At the PBEsol ΔSCF on r²SCAN+rVV10 geometries level, a C atom (in C8H19HfN2O2; bonded to 3 H and N; one of 2 alike) of the adsorbed product of the step O-Hf(NEtMe)3* + AcOH → O-Hf(NEtMe)2(OAc)* + HNEtMe (earlier: Hf(NEtMe)4 binds at O-H and loses NEtMe as HNEtMe) on SiO₂(101) (α-cristobalite, single SiOH: 4.9 nm⁻²) (coverage 0.61 × 10¹⁴ cm⁻²) (remark: not checked against measurements; the product may have lower forms) shows a carbon 1s core-electron binding-energy shift relative to C bonded to 3 H and N in gaseous Hf(NEtMe)4, averaged over 4 such atoms of -0.23 eV.
At the HSE06-D3(BJ)//r²SCAN+rVV10 with a ωB97M-V cluster correction level, the etch step (*Ge)2(*SiH)Ge• + ClF3(g) → (*Ge)2(*SiH)GeF + ClF2(g) (the dangling bond taking F from ClF3) on (2×1) Si₀.₅Ge₀.₅(100) with one hydrogen atom chemisorbed on each atom of the surface dimers (1.22 nm² supercell) (remark: not checked against measurements; one random arrangement of the alloy; other bonds change too) shows a reaction energy from separated reactants to adsorbed products of -5.57 eV.
At the r²SCAN+rVV10//rev-vdW-DF2 level, the reaction CH3I* → CH3* + I* on Si-terminated ZrSi2(021) (axes c < a < b) (remark: not checked against measurements) shows a reaction energy for separately adsorbed reactants and products of -2.45 eV.
According to r2SCAN meta-GGA, interstitial Ca at the 90° Shockley partial in Si in Fd-3m (Burgers vector 1/6⟨112⟩, line along ⟨110⟩, glide plane (111), core structure: glide set, with the single-period reconstruction, one defect per 15.4 Å of line) has a nearest-neighbour distance of Ca in the bulk, charge state +2 of 2.58 Å and a Löwdin charge of Ca in the bulk, charge state +2 of 1.78 e.
At the LAK on r²SCAN geometries level, an O atom (bonded to 2 In and 2 Ga; 4.00 Å from the defect) at interstitial H (charge -1; as H on metal; nearest metals In at 1.8 Å, Ga at 2.3 Å, Ga at 2.5 Å, In at 3.0 Å and In at 3.1 Å) in amorphous In-Ga-O with In:Ga = 1:2 (remark: such values missed their lab check; a learned potential made the glass; usually not the lowest form at this charge) shows a ¹⁷O QCC (C_Q) of -2.88 MHz.
According to PBE0-D3(BJ)/SMD//B3LYP-D4, the Si–Cl bond-breaking reaction in water between H₃PO₄ and the Si(SiH₃)₃–Cl cluster model of halogen-etched Si (3 additional explicit water molecules, 1 M etchant, associative mechanism) (remark: this method missed its lab check; no saddle was found, so a constrained structure stands in for it) has a Gibbs free energy change ΔG on going from the separated reactants to the second TS (Si–Cl scission) at 25 °C of 49.1 kJ mol⁻¹.
At the r2SCAN meta-GGA level, a C–In defect pair (C_O–In_Hf) in m-HfO₂ (O site (3 × Hf, 2.04–2.14 Å), q = +3) shows a Bader atomic charge at a single O site (distance to defect centre: 2.1 Å) of -1.26 e, a Bader atomic charge at a single O site (distance to defect centre: 2.2 Å) of -1.27 e, a Bader atomic charge at a single O site (distance to defect centre: 2.3 Å) of -1.26 e, a Bader atomic charge at a single O site (distance to defect centre: 2.4 Å) of -1.24 e, a Bader atomic charge at a single O site (distance to defect centre: 2.5 Å) of -1.32 e and a Bader atomic charge at a single O site (distance to defect centre: 2.8 Å) of -1.33 e.
At the DD-PBE0 on HSE06 geometries level, an Al–P defect pair (Al_Ge–P_Ge) in α-quartz GeO₂ (charge +1, spin 1/2, about C1 symmetry, nucleus: O with 1 Ge at 1.83 Å and 1 Al at 1.85 Å, with the most spin) (remark: HSE06, which gave the structure, may spread the hole too far) shows a ¹⁷O Fermi contact term of -57.6 MHz, a uniaxial hyperfine constant b of the oxygen-17 nucleus (A∥ = a + 2b) of -131 MHz, a ¹⁷O quadrupole coupling constant of -13.8 MHz and a ∫(ρ↑ − ρ↓) dV over the atom's Voronoi cell of 0.881 electrons.
According to r2SCAN meta-GGA, a Mg–O defect pair (Mg_B–O_N) in c-BN (q = 0) has a ⟨q_Bader⟩ over 3 B atoms at 2.0 Å from the defect centre of 2.23 e, a ⟨q_Bader⟩ over 3 N atoms at 2.3 Å from the defect centre of -2.23 e, a ⟨q_Bader⟩ over 5 N atoms at 2.6 Å from the defect centre of -2.19 e and a ⟨q_Bader⟩ over 3 N atoms at 3.1 Å from the defect centre of -2.20 e.
According to LAK on r²SCAN geometries, a Ga atom (bonded to 5 O at 1.88 to 2.04 Å) in a-InGaZnO₄ obtained at a quenching rate of 3 K ps⁻¹ (no defects, quench #6) (remark: such values missed their lab check; a learned potential made the glass; the sign means little, as η is near 1) has a gallium-71 quadrupolar coupling C_Q of 13.2 MHz.
At the HISS level, a N–vacancy defect pair (N_O–Va_Ga) in beta-Ga₂O₃ in C2/m (with the Ga site 4-coordinated by O (⟨d⟩ = 1.84 Å) and the O site 3-coordinated by Ga (⟨d⟩ = 1.87 Å), net spin moment 0 μ_B at q = +2, 1 μ_B at q = +1) (remark: one charge is never the lowest (negative U); the same atoms are lower as another defect; it has rearranged away from the named sites; the host also self-traps holes; such values missed their lab check) shows a FWHM at 0 K of the luminescence from hole capture by a centre of charge +1 of 0.66 eV.
According to ωB97M-V/SMD//B3LYP-D4, the first transition state in the aqueous cleavage of the Si-N bond of Si(NH2)3-N(SiH3)2 (a cluster model of silicon nitride) by H2O2 (keeping its O-O bond) (3 further explicit waters, etchant at 1 mol/L, associative path; at this point: Si-O forms) has a Wiberg bond order (WBO) of the silicon–nitrogen bond to the leaving group of 0.75, a net atomic charge of the silicon centre from intrinsic atomic orbitals of 1.73 e, an IAO atomic charge on the departing N atom of -1.32 e and a Si-O WBO (bond being formed) of 0.14.